First-principles data

Crystal	System	Functional	Quadrupole coupling eQVzz/h of ⁶⁹Ga [MHz]	Net spin on the atom (in its Voronoi cell) [electrons]
GaN (gallium(III) nitride)	Mn_Ga–B_Ga center, charge +2, spin 1, about Cs symmetry, nucleus: Ga with 4 N at 1.93 to 2.03 Å, 3.19 Å from the atom with the most spin, mean of 2 alike	r2SCAN on HSE06 geometries	21.0	0.009